SrWON2 (P1), O-on-N antisite defect (O_{N}), on the 1a site, fractional coordinates 0.51, 1.01, 0.51 | r2SCAN with HSE06 band edges | transition level above valence band (+1/0) 1.40 eV | transition level below conduction band (+1/0) 0.00 eV